## Co segregated to the coincidence interface between Cu(111) and C-terminated 3C-SiC(1̄1̄1̄), most stable site, one solute atom per 0.72 nm², matched at 13:9 surface cells, rotated by 13.9°, SiC strained by -1.4% and -1.4%
r2SCAN results
remark: an idealized interface, with no sites tried inside the SiC
smallest Co-C spacing around the Co solute: 2.35 angstrom
smallest Co-Si spacing around the Co solute: 2.43 angstrom
smallest Co-Cu spacing around the Co solute: 2.44 angstrom
q_Bader of the Co solute: 0.38 e
Hirshfeld-partitioned magnetic moment of solute Co: 1.75 μB
cobalt solute atomic volume from Voronoi analysis: 11.2 Å^3